Calculated properties

Q: What does AM05 give for Fe3Sn2Pb [P-6m2]?
A: The density of states within about 0.2 eV of the Fermi level is 0.778 states/eV per atom, the spin polarisation near the Fermi level is -23.55 % and the largest spin moment on one atom is 2.340 μB.

Task: estimate the PBEsol result for Ti2V3C4 [C2/m] (at 8 GPa).
Answer: density of states within about 0.2 eV of the Fermi level 0.402 states/eV per atom

Task: estimate the PBEsol result for SnGa2Ni2 [P-3m1, No. 164].
Answer: density of states within about 0.2 eV of the Fermi level 0.264 states/eV per atom

Task: estimate the r²SCAN result for AgAuSr2 [P4/mmm, No. 123].
Answer: density of states within about 0.2 eV of the Fermi level 0.694 states/eV per atom, mean Fermi velocity 5.493 10⁵ m/s, Drude plasma energy (mean over directions) 5.490 eV, Drude plasma energy (in the basal plane) 5.422 eV, Drude plasma energy (along c) 5.625 eV and resistivity times mean free path, ρλ (mean over directions) 12.03 10⁻¹⁶ Ω m²